Simulation summary

Crystal & Space group & Case & Functional & Remark & Result \\
\hline
monoclinic zirconium dioxide & P2₁/c & F_O-Si_Zr, charge +1, on the O site with 3 Zr at 2.05 to 2.16 Å, atom: F with 2 Zr at 2.15 to 2.24 Å, 3 O at 2.57 to 2.75 Å and 1 Si at 2.59 Å, part of the defect & HSE06 ΔSCF on r2SCAN geometries & such values missed their lab check, which had only other elements & F 1s XPS chemical shift vs. F on the O site (q = +1) -1.13 eV \\
Si(100)-p(2×2) (clean, buckled dimers) & - & F atom (bonded to Si of the surface; F-surface Si 1.58 Å; one of 2 alike) of reacted NF3 (split into N (on Si) and 3 × F (on Si)), coverage 0.85 per nm² & PBEsol ΔSCF on r2SCAN+rVV10 geometries & not checked against measurements; other products may be lower & F 1s binding energy shift relative to F bonded to N in gas-phase NF₃ -3.60 eV \\
IGZO (InGaZnO₄) & P2/m & Fᵢ-Fᵢ, Ga and Zn ordered in rows, charge 0, on the O site with 2 Ga at 1.89 to 1.90 Å and 2 Zn at 1.99 to 2.34 Å, atom: F with 2 Ga at 1.92 to 1.94 Å, 1 Zn at 2.30 Å, 1 F at 2.42 Å and 4 O at 2.43 to 2.47 Å, part of the defect & PBEsol ΔSCF on r2SCAN geometries & such values missed their lab check, which had only other elements & F 1s XPS chemical shift vs. F on the O site (q = +1) -1.08 eV \\
TiN(111), with a full layer of O in the places of the next N, and H on one O in three & - & F atom (bonded to Hf) of intact adsorbed HfF4, coverage 1.08 per nm² & r2SCAN ΔSCF on r2SCAN+rVV10 geometries & not checked against measurements; an idealized termination; the hole is probably overscreened in this small cell; a charge-transfer final state, so the main line may lie higher & F 1s BE shift (after adding the work function of the surface without adsorbates, reference: F attached to Hf in HfF₄ vapor) -3.78 eV; core-hole screening part of the F 1s CLS relative to F bonded to Hf in an isolated HfF₄ molecule, with the pre-adsorption surface work function added to the binding energy -1.53 eV \\
α-cristobalite SiO2(101) with 4.9 single silanols per nm² & - & F atom (bonded to Sn; accepting an H bond from O; one of 2 alike) of intact adsorbed SnF4, coverage 0.61 per nm² & PBEsol ΔSCF on r2SCAN+rVV10 geometries & not checked against measurements & F 1s binding energy shift relative to F bonded to Sn in gas-phase SnF₄ -1.97 eV \\
hydroxylated monoclinic HfO2(-111), with 2.3 terminal OH and 2.3 bridging OH per nm² & - & F atom (in F5W; bonded to W; F-W 1.85 Å) of the adsorbed product of the step O-H* + WF6 → O-WF5* + HF, coverage 0.76 per nm² & r2SCAN ΔSCF on r2SCAN+rVV10 geometries & not checked against measurements; the product may have lower forms & F 1s binding energy shift relative to F bonded to W in gas-phase WF₆ -3.54 eV; initial-state F 1s chemical shift referenced to W-bonded F in the free WF₆ molecule -2.33 eV; final-state contribution to the F 1s core-level shift relative to F bonded to W in gas-phase WF₆ -1.21 eV \\
clean NiSi(010) (Pnma setting, b the shortest axis) & - & F atom (bonded to W; F-W 1.83 Å; one of 2 alike) of intact adsorbed WF6, coverage 0.89 per nm² & RPBE ΔSCF on r2SCAN+rVV10 geometries & not checked against measurements; the thin slab distorts; the surface is metastable, as it has a lower form; partly dissociated, with a bond stretched by over 18%; at best metastable, as a reacted form is lower & F 1s BE shift (after adding the work function of the surface without adsorbates, reference: F attached to W in WF₆ vapor) -3.50 eV \\
clean α-Al₂O₃(0001) & - & F atom (bonded to Al of the surface; 2.3 Å above the adsorbate-free surface's top heavy atom) of reacted WF6 (split into F4W (on Al and O) and 2 × F (on Al)), coverage 0.73 per nm² & HSE06 ΔSCF on r2SCAN+rVV10 geometries & not checked against measurements; other products may be lower & F 1s binding energy shift relative to F bonded to W in gas-phase WF₆ -4.19 eV \\
pristine NiAl(110) & - & F atom (bonded to Al of the surface) of adsorbed atomic F, coverage 1.08 per nm² & PBEsol ΔSCF on r2SCAN+rVV10 geometries & not checked against measurements & F 1s BE shift (after adding the work function of the surface without adsorbates, reference: F attached to H in HF vapor) -6.17 eV \\
Mo(110) surface with a 1/2 ML (2×1) oxygen overlayer in threefold sites & - & F atom (bonded to Si, and to Mo of the surface) of intact adsorbed SiF4, coverage 0.89 per nm² & r2SCAN ΔSCF on r2SCAN+rVV10 geometries & not checked against measurements; partly dissociated, with a bond stretched by over 18%; at best metastable, as a reacted form is lower & F 1s BE shift (after adding the work function of the surface without adsorbates, reference: F attached to Si in SiF₄ vapor) -4.93 eV; initial-state contribution to the fluorine 1s chemical shift from fluorine bonded to silicon in SiF₄ vapour, corrected by adding the adsorbate-free substrate's work function -0.97 eV; core-hole screening part of the F 1s CLS relative to F bonded to Si in an isolated SiF₄ molecule, with the pre-adsorption surface work function added to the binding energy -3.96 eV \\
Ru(0001) with a quarter monolayer of atomic oxygen adsorbed at hcp hollows in a (2×2) arrangement & - & F atom (in C4F5; bonded to C; F-C 1.31 Å) of reacted hexafluorobutadiene (split into F (on Ru) and C4F5 (on O and Ru)), coverage 0.99 per nm² & PBEsol ΔSCF on r2SCAN+rVV10 geometries & not checked against measurements; other products may be lower & chemical shift ΔE_b of the F 1s photoelectron line against C₄F₆ vapour (F on C, 1.31 Å from its non-hydrogen neighbour) once the substrate's work function before adsorption is added -2.76 eV \\
4H-silicon carbide & - & F_C-V_Si, 4H polytype, charge -1, on the Si site with 4 C at 1.88 to 1.89 Å and the C site with 4 Si at 1.88 to 1.90 Å, atom: F with 3 Si at 1.91 to 2.36 Å, part of the defect & HSE06 ΔSCF on r2SCAN geometries & such values missed their lab check, which had only other elements & F 1s XPS chemical shift vs. F on the C site (q = +1) -0.37 eV \\
wurtzite gallium nitride & - & O_N-Fᵢ, charge 0, atom: F with 5 Ga at 1.89 to 2.42 Å, 1 O at 2.22 Å and 4 N at 2.38 to 2.45 Å, part of the defect & HSE06 ΔSCF on r2SCAN geometries & such values missed their lab check, which had only other elements & F 1s XPS chemical shift vs. F on the N site (q = +2) -2.96 eV \\
HZO (HfZrO₄) & Pc & point defect F_O, polar orthorhombic phase, Hf and Zr in alternate (001) planes, charge -1, on the O site with 2 Zr at 2.03 to 2.16 Å and 1 Hf at 2.13 Å, atom: F with 2 Zr at 2.21 to 2.24 Å, 1 Hf at 2.26 Å and 6 O at 2.44 to 2.84 Å, part of the defect & PBEsol ΔSCF on r2SCAN geometries & such values missed their lab check, which had only other elements & F 1s XPS chemical shift vs. F on the O site (q = +1) -0.45 eV \\
hydroxylated wurtzite ZnO(0001) (5.6 bridging OH/nm²) & - & F atom (in F5W; bonded to W; one of 4 alike) of the adsorbed product of the step O-H* + WF6 → O-WF5* + HF, coverage 0.92 per nm² & r2SCAN ΔSCF on r2SCAN+rVV10 geometries & not checked against measurements; the slab has an unscreened polarization field; the product may have lower forms; less sure, as electrons probably drifted into a level that the hole pulls down & F 1s binding energy shift relative to F bonded to W in gas-phase WF₆ -6.08 eV; final-state contribution to the F 1s core-level shift relative to F bonded to W in gas-phase WF₆ -1.27 eV \\
Ir(111), with a quarter layer of O in fcc hollows (2×2) & - & F atom (bonded to C; one of 6 alike) of intact adsorbed hexafluoroacetylacetone (enol), coverage 0.98 per nm² & RPBE ΔSCF on r2SCAN+rVV10 geometries & not checked against measurements; a bond of the surface opens & core-level F 1s binding-energy shift (relative to F bonded to C in gaseous Hhfac, 1.34 Å from its heavy neighbour, after adding the adsorbate-free surface's work function) -1.94 eV \\